Simulation summary

* NbTi₃La₃Ba₂O₁₅ (space group P3c1): r2SCAN meta-GGA shear modulus G 64 GPa, Young's modulus E 167 GPa
* Nd₃Cu₄Si₄ (neodymium copper silicide) (space group Immm): r2SCAN meta-GGA E_form -0.7 eV atom⁻¹
* NbAs (niobium arsenide) (space group I4₁md), (105) surface plane: r2SCAN meta-GGA surface energy σ 2.0 J m-2
* YCu₆In₆ intermetallic (space group Immm): r2SCAN meta-GGA ρ_calc 8.50 g/cm³, ΔE vs. competing phases -3 meV/atom, cohesive energy E_c 3.42 eV atom⁻¹, DOS at E_F 0.22 per eV per atom